DFT results

Zr6C5 in #12 by PET-OMAD-S (machine-learned potential) → atomic volume 14.0 Å³/atom